Simulation summary

At the SG4 level, La2Lu2S4SeTe [No. 5] (remark: doubtful: the cell and its end members may not have kept one structure) shows an energy of mixing from Lu4S4TeSe and La4S4TeSe in the C2/m structure of 25.48 meV/atom.